DFT results

rhombohedral Ag2Cd3P10 [R3m, No. 160], carbon atom occupying a phosphorus lattice site (C(P)), Wyck. 3a, frac. coords. 0 0 0.53 / r2SCAN with HSE06 band edges / E(-1/0) - E_VBM 0.19 eV / E_CBM - E(-1/0) 1.33 eV
tetragonal BeZnSn2As4 [I-4, No. 82], arsenic vacancy (V(As)), under the most favorable growth conditions for the defect / r2SCAN with HSE06 band edges / formation energy ΔE_f with the Fermi level at the center of the bandgap 1.49 eV
bixbyite indium sesquioxide, gallium–gallium complex (Ga(In)–Ga(In)) / DFT (r2SCAN) / complex binding energy (> 0 is attractive) for Ga(In)[0] + Ga(In)[0] → (Ga(In)-Ga(In))[0] -0.14 eV
triclinic Zr13S24 [P-1, No. 2] / DFT (r2SCAN) / nearest-neighbour bond length d(Zr–S) 2.52 Å
monoclinic AsSe2 [C2, No. 5], phosphorus atom occupying a selenium lattice site (P(Se)), Wyckoff 4c, x = 0.03, y = 0.28, z = 0.93 / hybrid DFT (HSE06) / E(-1/+1) - E_VBM 0.60 eV / E_CBM - E(-1/+1) 1.17 eV
monoclinic Ba2ZnAsN (100) surface [P21/m, No. 11], BaN-terminated, with Ba beneath, from the bulk band edges / hybrid DFT (HSE06) / conduction band minimum below the vacuum level 0.92 eV
Ba8RhPtAu2 [P2/m], (001) surface, ending in half a plane of Ba over 2 Ba and RhPt / DFT (r2SCAN) / WF 2.22 eV
cubic Sc2O3 [Ia-3], Al on Sc's site next to a vacancy of Sc / hybrid DFT (HSE06) / metastable E(-1/0) - E_VBM 2.09 eV / metastable E_CBM - E(-1/0) 3.61 eV / metastable E(-2/-1) - E_VBM 2.00 eV / metastable E_CBM - E(-2/-1) 3.70 eV / metastable E(-3/-2) - E_VBM 1.83 eV / metastable E_CBM - E(-3/-2) 3.87 eV
rhombohedral SrC2O2N2 (strontium cyanate) [R3c, No. 161], nitrogen vacancy (V(N)), Wyck. 18b, frac. coords. 0.04 0.13 0.38 / r2SCAN with HSE06 band edges / E(0/+1) - E_VBM 2.93 eV / E_CBM - E(0/+1) 2.45 eV / E(-1/0) - E_VBM 4.25 eV / E_CBM - E(-1/0) 1.13 eV
NiSi2 [Fm-3m], dilute Bi solute / DFT (r2SCAN) (remark: it replaces Si; with a chemical potential of -0.1 eV for the replaced atom) / solution energy referenced to the solute's elemental chemical potential 3.02 eV
tetragonal Cs2YbCl4 (001) surface [I4/mmm, No. 139], Cl-terminated, with Cs beneath / r2SCAN+rVV10 (remark: The ionisation energy lies outside the usual range, so it may be wrong) / mean in-plane tensile surface stress 0.1 N/m
tetragonal Ba2GeSb4S10 [P42/mbc, No. 135], potassium atom occupying a barium lattice site (K(Ba)), under the most favorable growth conditions for the defect / r2SCAN+rVV10 with HSE06 band edges / formation energy ΔE_f with the Fermi level at the center of the bandgap -0.01 eV
tetragonal BaCaTe4 [P4/nbm, No. 125], tellurium vacancy (V(Te)), under the most favorable growth conditions for the defect / r2SCAN+rVV10 with HSE06 band edges / charge-state 0 formation energy (E_F at the VB maximum) 0.86 eV / charge-state -1 formation energy (E_F at the VB maximum) 1.73 eV / charge-state -2 formation energy (E_F at the VB maximum) 3.14 eV
orthorhombic Ca2Al2Hf2O9 [Pbcn, No. 60], lithium atom occupying a calcium lattice site (Li(Ca)) / r2SCAN with HSE06 band edges (remark: further charges may be stable) / ZPL energy for electron capture by the 0 charge state 5.30 eV / lattice reorganization energy λ (e⁻ capture, initial q = 0) 1.41 eV / average phonon energy ⟨ħω⟩ for electron trapping at a defect of charge 0 61 meV / lower-bound Huang-Rhys factor for capture of an electron by the defect with charge 0 23.3 / classical ΔE_b for nonradiative electron capture at charge 0 2.69 eV / luminescence band maximum for radiative capture of an electron by the defect with charge 0 3.89 eV
monoclinic BaPt2P3 [P21/c, No. 14], neutral phosphorus vacancy (V(P)), Wyckoff position 4e at (0.07, 0.12, 0.57), P-rich limit / DFT (r2SCAN) / E_f 3.28 eV
rhombohedral Cd4ZnTe5 [R3m, No. 160], nitrogen atom occupying a tellurium lattice site (N(Te)), Wyck. 3a, frac. coords. 0 0 0.95 / hybrid DFT (HSE06) / E(-1/0) - E_VBM 0.06 eV / E_CBM - E(-1/0) 1.51 eV